We ran rev-vdW-DF2 on cyclo[CH(SiH2)CHCHCHCH] adsorbed on Mo/Si-terminated tetragonal MoSi2(110) and found that its Si-C bond length of the adsorbed species is 1.93 Å and its maximum C-C bond length within the adsorbate is 1.55 Å.
We ran CCSD(T)//ωB97X-D3(BJ) on the gas-phase dissociation ZnHMe → ZnMe + H (remark: not checked against measurements) and found that its bond strength (BDE, 0 K) is 3.41 eV.
When the wet-etch step in which HF in water breaks the Si-O bond of the SiO2 cluster model Si(OSiH3)2Cl-OSiH3 (3 further explicit waters, etchant at 1 mol/L, associative path) is calculated with PBE0-D3(BJ)/SMD//B3LYP-D4 (remark: this method missed its lab check), the Gibbs free energy barrier at 25 °C (largest rise from the reactants or any preceding minimum) is 59.7 kJ mol⁻¹ and the log10(k_Eyring/s⁻¹) per bond at 25 °C with 1 mol/L etchant is 2.3.
When the reaction of H2O2 with Si(OH)3(SiH3) in water to give Si(OH)3(OOH) and SiH4 (undissociated molecules at 1 mol/L in pure water, no explicit solvent) is calculated with ωB97M-V/C-PCM//B3LYP-D4 (remark: checked against only a few measurements), the Gibbs free energy of reaction at 25 °C is -110.8 kJ mol⁻¹.
When an isolated neutral In–Os atom pair (lowest electronic state found, head-on collision, by centre-of-mass energy) is calculated with scalar-relativistic MP2 (remark: not checked against measurements), the closest-approach distance at 300 eV is 0.989 Å.
We ran rev-vdW-DF2 on an adlayer of atomic Al on Al/Ru-terminated RuAl(110) (1.01 nm² cell) and found that its eΦ at an adsorbate coverage of 11.8 per nm² is 4.46 eV, its mean Bader partial charge summed over each adsorbate, at 11.8 adsorbates per square nanometer is 0.61 e, its eΦ at an adsorbate coverage of 15.8 per nm² is 4.39 eV and its mean Bader partial charge summed over each adsorbate, at 15.8 adsorbates per square nanometer is 0.40 e.
We ran PBEsol on r2SCAN+rVV10 geometries on the short-circuited WN(0001)/Pca2_1-ZrO2(111)/WN(0001) heterostructure with each electrode terminated by its N plane (6 cation planes thick, NiAs-type WN strained to fit the film, abrupt single-domain model, polarization counted from cubic fluorite) (remark: not checked against measurements; an electrode reconstructed) and found that its out-of-plane electric field E_z inside the film (negative if antiparallel to P) is -5.5 MV/cm.
When the reaction MoO(acac)2(OH)* → MoO2(acac)2* + H* on Mo(321) (acac: acetylacetonate) is calculated with harmonic transition-state theory on RPBE//rev-vdW-DF2 (remark: a lower minimum than the products' lies just after the saddle), the log10 k_b (s⁻¹ per site, unit coverages) at 300 °C is 7.3.
When Bi (single atom) / free-standing pristine 1L 1H-WS2 is calculated with HSE06+rVV10 on r2SCAN+rVV10 geometries (remark: the same calculation in r2SCAN+rVV10 missed its lab check), the binding strength at the deepest site, measured from the isolated atom (positive if bound) is 0.32 eV and the saddle-point energy for permeation relative to the free atom is 8.20 eV.
We ran B2GP-PLYP-D3(BJ)//ωB97X-D3(BJ) on the loss of Cl⁻ from NiOCl on gas-phase electron attachment to leave neutral NiO (remark: not checked against measurements; spin-contaminated) and found that its E_th (thermochemical, 0 K) is 0.26 eV.
We ran rev-vdW-DF2 on the breakup of surface-bound SiBrCl2 into surface-bound SiBrCl and Cl fragments on (021)-oriented, Si-terminated C49 TiSi2 (crystal axes chosen so that a < c < b) (remark: not checked against measurements) and found that its energy change of the surface reaction, each species adsorbed on its own is -0.64 eV.
We ran transition-state theory on rev-vdW-DF2//r2SCAN+rVV10 on HfCl4 adsorbed on a full inhibitor layer of 1,2-ethanedithiol (bound by ethanedithiol + NH2* → C2H5S2* + NH3; 3.4 per nm²) on a-Si3N4 with an areal density of 4.3 per nm² for NH2 and 4.3 per nm² for NH (1.16 nm² cell) (remark: not checked against measurements; one patch of a glass that a learned potential made; the reference layer relaxed to a lower form; the slab has a lower form; with estimated vibrations) and found that its Arrhenius activation energy of molecular desorption at 250 °C is 1.00 eV, its log10 of the rate constant for non-dissociative desorption in s⁻¹ at 150 °C is 5.5, its log10 of the rate constant for non-dissociative desorption in s⁻¹ at 250 °C is 7.8 and its log10 of the rate constant for non-dissociative desorption in s⁻¹ at 350 °C is 9.4.